Calculated properties

VHf2NbC4 (No. 12), (010) slab, d_slab = 4.7 Å by r2SCAN (remark: doubtful: it includes the strain energy of another functional's geometry) => surface energy 3.54 J/m²
ZrRuIn (No. 63), (001) slab, d_slab = 11.0 Å by HSE06 (remark: doubtful: it includes the strain energy of another functional's geometry) => surface energy 1.75 J/m²
LaRhNiSnAs (No. 129), (100) slab, d_slab = 6.4 Å by LDA => density of states within about 0.2 eV of the Fermi level 0.910 states/eV per atom
ScBi3S6 (No. 11), (001) slab, d_slab = 11.0 Å by r2SCAN => ionization energy 4.81 eV
MnGaAlO4 (No. 63), neutral antisite Ga on the Mn sublattice (GaMn), simulation box of 28 atoms by r2SCAN+rVV10 (remark: not the ground state; doubtful: the moment doesn't fit the electron count, so bands are partly filled on this k-mesh) => theoretical widest gap near the Fermi level 0.461 eV, theoretical gap between filled and empty levels 0.000 eV
TiSi3TaC5 (P3m1), neutral Li interstitial, 40-atom cell, from the pure elements by WC (remark: doubtful: it includes the strain energy of another functional's geometry) => formation energy 0.75 eV
ordered W0.5Mo0.5Si0.5Ge1.5 (No. 8), (010) slab, d_slab = 9.8 Å by HSE06 => work function 4.89 eV
Hf5MnFe4 (P4/mmm), (110) surface, 8.8 Å film by r2SCAN => mean distance to the nearest neighbour 2.677 Å, distance between the film's outermost nuclei 6.907 Å, shortest distance between two atoms 2.650 Å